* WNiP₈ [#163]: r2SCAN meta-GGA electric field gradient V_zz at W 3.28 ×10²¹ V/m², asymmetry parameter of the electric field gradient at W 0.00, electric field gradient V_zz at Ni -0.31 ×10²¹ V/m², asymmetry parameter of the electric field gradient at Ni 0.00, size of the Ni NMR quadrupolar coupling C_Q 1.21 MHz, Ni NQR frequency ν_NQR (highest line) 0.603 MHz
* ScZr₂Zn [#71]: r2SCAN meta-GGA electric field gradient V_zz at Sc -2.59 ×10²¹ V/m², asymmetry parameter of the electric field gradient at Sc 0.41, size of the Sc NMR quadrupolar coupling C_Q 13.8 MHz, Sc NQR frequency ν_NQR (highest line) 2.90 MHz, electric field gradient V_zz at Zr 8.20 ×10²¹ V/m², asymmetry parameter of the electric field gradient at Zr 0.42